First-principles data

r2SCAN+rVV10 predicts that the reaction C=C + HF → C(F)-CH of one molecule with one C=C bond in hydrogenated a-C containing 36 atom % H (C96H54 supercell) (at one 1.34 Å bond picked for a low transition state, with the attacked C bonded to 3 C, and the double bond's other C to 1 H and 2 C at angles of 116° and 128° to the bond, at the transition state) (remark: the glass is a bond-switching model) has a net Bader charge of the carbon atom under attack of -0.03 e, a Bader charge of the double bond's other C of -0.06 e, a Bader charge q of the F from the incoming molecule of -0.78 e and a Bader effective charge of the H atom that undergoes transfer of 0.31 e.